Calculated properties

SiMe4 adsorbed on a free monolayer of WSe2, coverage 0.66 per nm², intact by r²SCAN+rVV10 => shortest adsorbate-surface H(ads)···Se(surf) contact (non-bonded) 3.08 angstrom